DFT results

According to binary-encounter-Bethe (BEB) theory on Hartree-Fock orbitals with an ωB97M-V threshold, gaseous GeCl3(NEt2) (name: trichloro(diethylamino)germane) (remark: not checked against measurements) has a total EI cross section (70 eV) of 23.8 Å², a total EI cross section (100 eV) of 23.1 Å², a total EI cross section (200 eV) of 18.2 Å², a total EI cross section (500 eV) of 10.6 Å² and a total EI cross section (1000 eV) of 6.39 Å². According to transition-state theory on r2SCAN+rVV10, the reaction Mo(C6H6)2 → Mo(C6H6)* + C6H6 on amorphous Si3N4 with surface densities of 4.3 NH2 and 4.3 NH per nm² (at a gas pressure of 10 Pa, in a 1.16 nm² simulation cell) (remark: not checked against measurements; its edge-sharing tetrahedra may be unusually reactive; one patch of a glass that a learned potential made; the slab has a lower form) has a −kB d ln k_des/d(1/T) of the gaseous product at 250 °C of 0.41 eV, a log10(ν_des / s⁻¹) of the gaseous product at 250 °C of 15.3 and a base-10 logarithm of the product desorption rate constant in s⁻¹ at 250 °C of 11.3.